First-principles data

compound & space group & system & method & remark & result \\
\hline
3C-SiC & F-43m & interstitial Mo, with the pure elements as reservoirs & rev-vdW-DF2 with HSE06 band edges & a lower state may be missing; not checked against measurements & midgap formation energy 8.85 eV; most stable charge state with the Fermi level at midgap 1 e \\
hexagonal BN & - & Re atom occupying a B lattice site, μ$_i$ = μ$_i$(pure element) for every species & DFT-HSE06 & a hybrid suits this metal reservoir poorly; not checked against measurements & midgap formation energy 8.30 eV; most stable charge state with the Fermi level at midgap 0.00 e; E$_f$(q = +2, E$_F$ = E$_{VBM}$) 4.95 eV; E$_f$(q = +1, E$_F$ = E$_{VBM}$) 6.03 eV; E$_f$(q = 0, E$_F$ = E$_{VBM}$) 8.30 eV; E$_f$(q = -1, E$_F$ = E$_{VBM}$) 12.26 eV \\
α-GeSe & - & H interstitial, μ$_i$ = μ$_i$(pure element) for every species & DFT-HSE06 & not checked against measurements & midgap formation energy 0.64 eV; most stable charge state with the Fermi level at midgap 1 e; E$_f$(q = +1, E$_F$ = E$_{VBM}$) -0.04 eV; E$_f$(q = -1, E$_F$ = E$_{VBM}$) 1.80 eV \\
monoclinic ZrO2 & P21/c & La on Zr's site, with the pure elements as reservoirs & rev-vdW-DF2 with HSE06 band edges & not checked against measurements & midgap formation energy 2.00 eV; most stable charge state with the Fermi level at midgap -1 e \\
anatase TiO$_2$ & No. 141 & Br atom occupying an O lattice site, μ$_i$ = μ$_i$(pure element) for every species & rev-vdW-DF2 with HSE06 band edges & not checked against measurements & midgap formation energy 3.74 eV; most stable charge state with the Fermi level at midgap 1 e \\
rhombohedral MoS$_2$ & - & P atom occupying a Mo lattice site, μ$_i$ = μ$_i$(pure element) for every species & rev-vdW-DF2 with HSE06 band edges & not checked against measurements & midgap formation energy 4.76 eV; most stable charge state with the Fermi level at midgap -1 e \\
corundum-type Ga$_2$O$_3$ & - & Pb atom occupying a Ga lattice site, μ$_i$ = μ$_i$(pure element) for every species & r2SCAN with HSE06 band edges & not checked against measurements & midgap formation energy 3.52 eV; most stable charge state with the Fermi level at midgap 1 e \\
2H-WSe2 & P63/mmc & Ge on W's site, with the pure elements as reservoirs & r2SCAN+rVV10 with HSE06 band edges & not checked against measurements & midgap formation energy 4.16 eV; most stable charge state with the Fermi level at midgap -1 e \\
cubic AlSb & - & O interstitial, μ$_i$ = μ$_i$(pure element) for every species & rev-vdW-DF2 with HSE06 band edges & a lower state may be missing; not checked against measurements & midgap formation energy -2.54 eV; most stable charge state with the Fermi level at midgap -2 e \\
cubic Dy$_2$O$_3$ & - & As interstitial, μ$_i$ = μ$_i$(pure element) for every species & r2SCAN with HSE06 band edges & a lower state may be missing; an unsure finite-size correction; the guest's 4f shell is frozen; not checked against measurements & midgap formation energy 4.17 eV; most stable charge state with the Fermi level at midgap 3 e \\
zinc-blende GeSi & F-43m & Nb on Si's site, with the pure elements as reservoirs & rev-vdW-DF2 with HSE06 band edges & not checked against measurements & midgap formation energy 2.96 eV; most stable charge state with the Fermi level at midgap 0.00 e \\
GeSi3 & P-4m2 & O on Ge's site, an ordered alloy, with the pure elements as reservoirs & rev-vdW-DF2 with HSE06 band edges & not checked against measurements & midgap formation energy -1.22 eV; most stable charge state with the Fermi level at midgap 0.00 e \\
fluorite CeO$_2$ & - & Cl interstitial, μ$_i$ = μ$_i$(pure element) for every species & rev-vdW-DF2 with HSE06 band edges & a lower state may be missing; not checked against measurements & midgap formation energy 3.21 eV; most stable charge state with the Fermi level at midgap -1 e \\
Si$_2$ON$_2$ & No. 36 & F atom occupying a N lattice site, μ$_i$ = μ$_i$(pure element) for every species & DFT-HSE06 & not checked against measurements & midgap formation energy 1.79 eV; most stable charge state with the Fermi level at midgap 0.00 e; E$_f$(q = +2, E$_F$ = E$_{VBM}$) -3.50 eV; E$_f$(q = 0, E$_F$ = E$_{VBM}$) 1.79 eV; E$_f$(q = -1, E$_F$ = E$_{VBM}$) 6.39 eV; E$_f$(q = -2, E$_F$ = E$_{VBM}$) 11.00 eV \\
diamond (C) & - & substitutional H, μ$_i$ = μ$_i$(pure element) for every species & DFT-HSE06 & not checked against measurements & midgap formation energy 5.55 eV; most stable charge state with the Fermi level at midgap -1 e; E$_f$(q = +1, E$_F$ = E$_{VBM}$) 5.28 eV; E$_f$(q = 0, E$_F$ = E$_{VBM}$) 5.83 eV; E$_f$(q = -1, E$_F$ = E$_{VBM}$) 8.20 eV; E$_f$(q = -2, E$_F$ = E$_{VBM}$) 12.66 eV \\
α-CaF$_2$ & - & Na interstitial, μ$_i$ = μ$_i$(pure element) for every species & rev-vdW-DF2 with HSE06 band edges & a lower state may be missing; not checked against measurements & midgap formation energy -0.73 eV; most stable charge state with the Fermi level at midgap 1 e \\